Calculations on Ga2Se3S2 (Cm) with MACE-MPA-0+D3(BJ) (machine-learned potential) (remark: doubtful: the cell and its end members may not have kept one structure) yield an energy of mixing from Ga2Se5 and Ga2S5 in the C2/m structure of 32.09 meV/atom.